Calculated properties

Crystal & System & Method & Remark & Result \\
\hline
an In vacancy near the interface of Al2O3 on As-terminated In0.5Ga0.5As(001) & 8.4 Å into the In0.5Ga0.5As from interface 2, the lower As-terminated (001) face of In0.5Ga0.5As against Al2O3, at a site bonded to 4 As & HSE06 & one site in one model & integrated spin density in charge state -2 1 μB; minimum arsenic–arsenic separation across the vacancy in the -2 charge state 3.38 Å; highest Hirshfeld atomic spin density, on As, q = -2 0.41 μB \\
Sb substituting for Si close to the interface of SiO2 with the polar 4H-SiC surfaces & 1.3 Å deep in 4H-SiC from interface 2, SiO2 on the (000-1) C face, 4-fold C-coordinated site & HSE06 & one site in one model; shallow levels aren't counted; includes a wider rearrangement of the stack & stable charge state at the VBM of 4H-SiC 1 e; stable defect charge in the n-type limit (E_F = E_CBM) of 4H-SiC -1 e \\
gas-phase reaction SnH2(CH3)2 + H2 → SnH3(CH3) + CH4 & - & ωB97M-V//ωB97X-D3(BJ) & - & quantum tunnelling correction factor at 100 °C from the Eckart model for the highest transition state 360; quantum tunnelling correction factor at 200 °C from the Eckart model for the highest transition state 9; quantum tunnelling correction factor at 300 °C from the Eckart model for the highest transition state 3.5; quantum tunnelling correction factor at 400 °C from the Eckart model for the highest transition state 2.3 \\
gaseous B(SiH3)Cl2 & name: dichloro(silyl)borane & binary-encounter-Bethe (BEB) theory on G0W0 levels//ωB97X-D3(BJ) & not checked against measurements & Maxwellian electron-impact ionization rate coefficient at T_e = 2 eV 2.3e-16 m³/s; Maxwellian electron-impact ionization rate coefficient at T_e = 3 eV 2.3e-15 m³/s; Maxwellian electron-impact ionization rate coefficient at T_e = 5 eV 1.7e-14 m³/s; Maxwellian electron-impact ionization rate coefficient at T_e = 10 eV 9.3e-14 m³/s \\